Calculated properties

a self-supporting (011)-cut sheet of orthorhombic HfO2 (polar space group Pmn2_1, No. 31) made up of 8 layers of cations (indices referred to a 3.4 × 5.1 × 3.8 Å cell, clean surfaces, faces labeled by the as-cut polarization) was studied in r2SCAN+rVV10 (remark: not checked against measurements; the film left that phase as it relaxed, and what it became depends on the search; the phase may yet survive in DFT; a lower form may have been missed), where its average cation Bader charge in cation layer 1 (counted from the positive polar surface) equals 2.63 e, its average cation Bader charge in cation layer 2 (counted from the positive polar surface) equals 2.66 e, its average cation Bader charge in cation layer 3 (counted from the positive polar surface) equals 2.66 e, its average cation Bader charge in cation layer 4 (counted from the positive polar surface) equals 2.66 e, its average cation Bader charge in cation layer 5 (counted from the positive polar surface) equals 2.66 e and its average cation Bader charge in cation layer 6 (counted from the positive polar surface) equals 2.66 e.
Within r2SCAN+rVV10, a free-standing (010) film of 3 cation layers cut from monoclinic (P21/c) ZrO2 (bare) (remark: not checked against measurements; it may have no barrier to the lower form; only metastable) is found to have a layer-averaged cation Bader charge (cation layer 1 from the surface, mean of top and bottom) of 2.58 e and a layer-averaged cation Bader charge (cation layer 2 from the surface, mean of top and bottom) of 2.66 e.